First-principles data

crystal	symmetry	theory	result
Cs2CoI5	I4mm	DFT-HSE06	calculated least direct gap 0.46 eV
Ca2MgZn4Si3	P-4m2, No. 115	DFT-r2SCAN	electrons per atom (filled shells, Zn 3d) 10; band centre from the Fermi level (filled shells, Zn 3d) -7.86 eV; electrons per atom (filled shells, Si 3p) 4.1; band centre from the Fermi level (filled shells, Si 3p) -3.01 eV